Calculated properties

When Re diffusion via vacancies in ZrSi2 (zirconium silicide) (Cmcm) (on Zr's site, paired with a Zr vacancy, axes c < a < b, rich limits from the pure elements or spontaneous vacancy formation, competing phases ignored) is calculated with r²SCAN (remark: this method missed its lab check; an upper bound; diffusion in real samples may be far faster), the activation energy for diffusion including vacancy formation in the zirconium-rich limit is 6.78 eV and the activation energy for diffusion including vacancy formation in the silicon-rich limit is 5.20 eV.